compound	space group	system	functional	remark	solution energy (against bulk Ag) [eV]
TiSi2	Fddd	Ag interstitial defect (Ag_i)	RPBE on r2SCAN geometries	not checked against measurements	4.17